Simulation summary

FeNb$_{5}$ (space group #123), biaxially strained by +0.8% in the (001) plane
functional: HSE06
calculated energy band gap: 0.00 eV